Calculated properties

With RPBE//rev-vdW-DF2, we obtain for the reaction Ru(C6H6)(chd)* → Ru(chd)* + C6H6* on Ru(10-15) (chd: 1,3-cyclohexadiene) (remark: no saddle, as the path falls straight to the products; the top lies below the separated reactants or products) an energy of the proposed path's top above the adsorbed reactant of -0.06 eV and an energy of the proposed path's top relative to the gas-phase reactant of -1.08 eV. Calculations on ZnF<sub>2</sub>(a) → ZnF(a) + F(a) on the W(110) facet with r²SCAN+rVV10//rev-vdW-DF2 (remark: the same calculation in rev-vdW-DF2 missed its lab check; an adsorbate has partly split; no saddle, as the path falls straight to the products; the top lies below the separated reactants or products) yield an energy of the proposed path's top above the adsorbed reactant of -0.07 eV. With rev-vdW-DF2, we obtain for the surface reaction IrH(PF<sub>3</sub>)<sub>4</sub>_ads → IrH(PF<sub>3</sub>)<sub>3</sub>_ads + PF<sub>3</sub>_ads over Ir(111) (remark: this method missed its lab check; no saddle, as the path falls straight to the products; further bonds break past the saddle) an energy of the proposed path's top above the adsorbed reactant of 0.13 eV and an energy of the proposed path's top relative to the gas-phase reactant of -0.52 eV. With r²SCAN+rVV10//rev-vdW-DF2, we obtain for the CO<sub>2</sub>* → CO* + O* step on an Mo(110) surface pre-dosed with 7.1 CO per nm² (slab cell with a surface area of 1.12 nm²) (remark: the same calculation in rev-vdW-DF2 missed its lab check on clean surfaces' barriers; no saddle, as the path falls straight to the products) an energy of the proposed path's top above the adsorbed reactant of 0.13 eV and an energy of the proposed path's top above the separately adsorbed products of 1.78 eV.